Formula & Space group & Functional & Shear modulus [GPa] & Young's modulus [GPa] \\
\hline
PbLa2O2 & I4/mmm & r2SCAN meta-GGA & 31 & 79 \\
Al$_3$CuP$_2$Se$_2$ & P-4m2 & r2SCAN meta-GGA & 39 & 102 \\
Sc$_3$Pb intermetallic & I4/mmm & r2SCAN meta-GGA & 41 & 102 \\
PtTiO$_4$ (platinum titanium oxide) & I4$_1$md & r2SCAN meta-GGA & 88 & 236 \\
DyAgO$_2$ (dysprosium silver oxide) & R-3m & r2SCAN meta-GGA & 31 & 85 \\
N$_{24}$ReSi$_{17}$ & Pm & r2SCAN meta-GGA & 118 & 305 \\
β-B$_4$O$_7$Sn & - & r2SCAN meta-GGA & 126 & 293 \\
MnBe$_2$Si (manganese beryllium silicide) & R3m & DFT (PBEsol) & 103 & 252 \\
O$_{16}$PdZn$_7$ & R-3 & r2SCAN meta-GGA & 68 & 178 \\
RuNbO$_4$ (ruthenium niobium oxide) & Cmmm & r2SCAN meta-GGA & 84 & 227 \\
RuPt$_{15}$Si$_8$ (ruthenium platinum silicide) & F-43m & r2SCAN meta-GGA & 72 & 196 \\
Ti6Sn5 & P63/mmc & r2SCAN meta-GGA & 63 & 158 \\
ZrTaCo$_4$ intermetallic & F-43m & r2SCAN meta-GGA & 80 & 212 \\
AsSZr & Immm & r²SCAN+rVV10 & 72 & 178 \\
MgZr$_5$N$_6$ (magnesium zirconium nitride) & C2/m & DFT (PBEsol) & 165 & 406 \\
Nd$_5$Ir$_3$ intermetallic & P4/ncc & r2SCAN meta-GGA & 23 & 63 \\